First-principles data

GaAl2BN4 in I-4 (-3% biaxial strain in the (001) plane) was studied in SOGGA, where its strain energy per atom equals 19.27 meV per atom and its mean in-plane stress (negative in compression) equals -11.39 GPa.
rhombohedral InGa3AlP5 in No. 160 was studied in HSE06, where its theoretical smallest valence-to-conduction band gap at the same k-point equals 2.014 eV.
cubic NiTaF6 in No. 225 was studied in r²SCAN+rVV10 (remark: doubtful), where its mean atomic volume equals 15.9 Å^3/atom.
cubic MgRuNiAl in No. 216 was studied in PBEsol, where its mean atomic volume equals 13.1 Å^3/atom.
hexagonal LaAuAl in No. 189 (in the LaNiAl lattice) was studied in WC (remark: doubtful), where its D(E) averaged from about 0.2 eV below to about 0.2 eV above EF equals 0.380 states/eV per atom.
Ca2AgSi in Fm-3m was studied in PBEsol, where its mean atomic volume equals 22.9 Å^3/atom.
Within HSE06, orthorhombic ordered PbGe0.5Sn0.5 in No. 25 (3 GPa) is found to have a theoretical energy band gap of 0.00 eV.
monoclinic B2Al2NP3 in No. 5 was studied in r²SCAN, where its mean atomic volume equals 13.3 Å^3/atom.
triclinic ordered CaAs0.25P2.75 in No. 1 ((100) in-plane biaxial strain of +1%) was studied in PBEsol (remark: without LO-TO splitting), where its highest optical phonon frequency at Γ equals 452 cm⁻¹.
Within MACE-MPA-0 (machine-learned potential), La5YAu4Ag2 in I4mm (remark: without LO-TO splitting) is found to have a highest optical phonon frequency at Γ of 116 cm⁻¹.
Within PBEsol, monoclinic Rb2NaInI4 in No. 10 ((100) in-plane biaxial strain of -1.5%) is found to have a theoretical energy band gap of 2.58 eV.
Nb3WS8 in C2/m was studied in rVV10, where its lowest optical-branch frequency at the BZ center (negative for an imaginary mode) equals 51.37 cm⁻¹.
SrLa2InN in P4/mmm was studied in r²SCAN, where its mean atomic volume equals 27.7 Å^3/atom.
tetragonal ordered Mg0.6Zn0.4Se in No. 119 (+1% axial strain in the [110] direction) was studied in LDA+U, where its strain energy per atom equals 0.235 meV per atom and its uniaxial normal stress (compression negative) equals 0.345 GPa.
Measurements on unstrained Sb2O5 (C2/c) find a refractive index of 2 (at 589 nm). orthorhombic Sb2O5 in No. 43 ((001) in-plane biaxial strain of -2%) was studied in r²SCAN, where its lowest optical-branch frequency at the BZ center (negative for an imaginary mode) equals 82.83 cm⁻¹, its average ε∞ equals 3.849 and its long-wavelength index of refraction (isotropic average) equals 1.962.
hexagonal Zr2VC in No. 187 was studied in HISS, where its D(E) averaged from about 0.2 eV below to about 0.2 eV above EF equals 0.593 states/eV per atom.